Calculated properties

Within DD-PBE0 on HSE06 geometries, S on the C site adjacent to vanadium on the Si site in 4H-silicon carbide (4H polytype, charge +1, spin 1, on the quasi-cubic site of C and the quasi-cubic site of Si, about C3v symmetry, nucleus: V with 4 C at 1.98 to 2.48 Å and 1 S at 2.31 Å, part of the defect and with the most spin) (remark: transition-metal guests' couplings missed their lab check; the orbital term is left out, and may be large) is found to have an isotropic part of the ⁵¹V A tensor of -89.6 MHz and a vanadium-51 axial hyperfine parameter b (with A∥ = a + 2b) of 39.2 MHz.